DFT results

GGA-PBEsol gives Ga2AlN3 in P63mc a heat of formation of -0.92 eV/atom.

GGA-PBE predicts that Ru2PtNi9 in P4/mmm has a heat of formation of 0.07 eV/atom.

SevenNet-0 (machine-learned potential) predicts that Nb2TiO6 in P-3m1 has a heat of formation of -2.51 eV/atom.

GGA-PBEsol gives ordered Ba0.8Ca0.2SnO3 in P4/mmm (remark: doubtful: it includes the strain energy of another functional's geometry) a heat of formation of -2.31 eV/atom.